Calculated properties

La6PtAg5 (Cmmm), (132) surface; r²SCAN; work function 3.0 eV
W2Si (I4/mcm), (332) surface; r²SCAN; work function 4.5 eV
orthorhombic SrIrIn2 (Cmcm, no. 63), (041) surface plane; r²SCAN; work function 3.3 eV
orthorhombic La2Cu2Ga (Immm, no. 71), (011) surface plane; r²SCAN; work function 2.5 eV
MnFeGa2 (I4/mmm), (100) surface; r²SCAN; work function 4.6 eV
cubic AgSe2 (Pa-3, no. 205), (100) surface plane; r2SCAN+rVV10; work function 5.2 eV
orthorhombic BaAg2In2 (Pnma, no. 62), (010) surface plane; r²SCAN; work function 3.4 eV
orthorhombic Sr2IrSi (Pnma, no. 62), (301) surface plane; r²SCAN; work function 2.6 eV